First-principles data

Compound  Symmetry  System  Theory  Remark  Result
ZrSi₂  Cmcm, no. 63  oxygen interstitial defect, most stable position, O coordination: 1 Si + 1 Zr  DFT-r2SCAN  -  O LVM energy (lowest of 3 modes, fixed host) 26 meV; O LVM energy (middle of 3 modes, fixed host) 64 meV; highest vibrational mode energy ħω of O (host atoms fixed) 92 meV
Ta₅N₆  P6₃/mcm, no. 193  Oᵢ diffusion, top of the minimum-energy path for diffusion along [001], 1 N and 2 Ta in the coordination shell of O  DFT-r2SCAN  the real crystal is probably full of vacancies, unlike this ideal one  energy ħω of the lower of the two O modes transverse to the diffusion path (frozen lattice) 60 meV; upper local-mode energy ħω_⊥ of oxygen transverse to the path (frozen host) 72 meV
MoP  P6̄m2, no. 187  Oᵢ diffusion, at the top of the highest barrier on the 3D diffusion pathway, 1 P and 1 Mo neighboring O  DFT-r2SCAN  -  energy ħω of the lower of the two O modes transverse to the diffusion path (frozen lattice) 51 meV; upper local-mode energy ħω_⊥ of oxygen transverse to the path (frozen host) 93 meV